Computed values

AlP (aluminum phosphide) [F$\bar{4}$3m, #216], As_P at the (111) intrinsic stacking fault, charge state 0, relative to its bulk site; PBEsol on rescaled r²SCAN geometries (VASP) (remark: not checked against measurements); site energy at 0.4 Å from the fault center toward the anion face (hexagonal stacking): -0.004 eV; site energy at 2.8 Å from the fault center toward the cation face (hexagonal stacking): -0.003 eV
SiC (silicon carbide) [P6$_3$mc, #186], Ge_C at the (0001) double Shockley stacking fault (2SSF) of type (6,2), polytype: 4H, Zhdanov order: towards the Si face, charge: 0, reference: same defect at the cubic site in bulk; HSE06 on r²SCAN geometries (VASP) (remark: not checked against measurements); relative energy of the site with local cubic stacking 0.9 Å from the fault midplane on the cation-face side: 0.020 eV; segregation energy E$_{seg}$ (negative if favorable) in locally cubic stacking, 1.6 Å from the fault center on the anion-face side: 0.020 eV; segregation energy E$_{seg}$ (negative if favorable) in locally cubic stacking, 4.1 Å from the fault center on the anion-face side: 0.010 eV
Ge [Fd-3m], interstitial Pd at the intrinsic stacking fault on (111), charge 0, relative to its lowest site in the bulk; PBEsol on rescaled r²SCAN geometries (VASP) (remark: not checked against measurements; the reference site may not be converged); site energy ΔE for 6-fold Ge coordination, 0.0 Å from the central plane of the planar defect: -0.181 eV
GaAs (gallium arsenide) [F$\bar{4}$3m, #216], N_As at the (111) intrinsic stacking fault, charge state 0, relative to its bulk site; PBEsol on rescaled r²SCAN geometries (VASP) (remark: not checked against measurements); site energy at 0.4 Å from the fault center toward the anion face (hexagonal stacking): 0.021 eV; site energy at 2.9 Å from the fault center toward the cation face (hexagonal stacking): 0.017 eV; segregation energy E$_{seg}$ (negative if favorable) in locally cubic stacking, 3.7 Å from the fault center on the anion-face side: 0.009 eV